With HSE06+SOC, we obtain for hole transport in BaCu2O2 (I4_1/amd, no. 141) a thermopower S with 1e+18 carriers/cm³ at 900 K of 772 uV/K, a thermopower S with 1e+19 carriers/cm³ at 900 K of 573 uV/K, a thermopower S with 1e+20 carriers/cm³ at 900 K of 377 uV/K and a thermopower S with 1e+21 carriers/cm³ at 900 K of 194 uV/K. Calculations on hole transport in Cu2MgSn3S8 (R-3m, no. 166) with HSE06+SOC yield a thermopower S with 1e+18 carriers/cm³ at 900 K of 782 uV/K, a thermopower S with 1e+19 carriers/cm³ at 900 K of 592 uV/K, a thermopower S with 1e+20 carriers/cm³ at 900 K of 394 uV/K and a thermopower S with 1e+21 carriers/cm³ at 900 K of 197 uV/K. With HSE06+SOC, we obtain for holes in RuTe2 (Pa-3) a thermopower S with 1e+18 carriers/cm³ at 900 K of -169 uV/K, a thermopower S with 1e+19 carriers/cm³ at 900 K of 424 uV/K, a thermopower S with 1e+20 carriers/cm³ at 900 K of 407 uV/K and a thermopower S with 1e+21 carriers/cm³ at 900 K of 217 uV/K. With r2SCAN+SOC, we obtain for hole transport in 8H-silicon carbide a thermopower S with 1e+18 carriers/cm³ at 900 K of 751 uV/K and a thermopower S with 1e+20 carriers/cm³ at 900 K of 356 uV/K. With HSE06+SOC, we obtain for conduction electrons in Ba5Bi2OSe (P4/mmm, no. 123) a thermopower S with 1e+18 carriers/cm³ at 900 K of -44 uV/K. Calculations on conduction electrons in Zr3Al4C6 (R-3m, no. 166) with HSE06+SOC yield a thermopower S with 1e+20 carriers/cm³ at 900 K of -1 uV/K. With r2SCAN+SOC, we obtain for hole transport in Li8Pb3 (R-3m, no. 166) (remark: The undoped crystal's own electrons and holes change the coefficient by 10 μV/K or more up to 10²⁰ per cm³ at 300 K, up to 10²¹ at 600 K and up to 10²¹ at 900 K, and the second set's often at heavier doping and lower temperature too. Those values hang on the overlap, and on giving electrons and holes the same relaxation time. r2SCAN can close a real gap. HSE06 gives these bands no gap) a thermopower S with 1e+21 carriers/cm³ at 900 K of 5 uV/K. Calculations on holes in beta-GaSe (P63/mmc) with HSE06+SOC yield a thermopower S with 1e+21 carriers/cm³ at 900 K of 58 uV/K.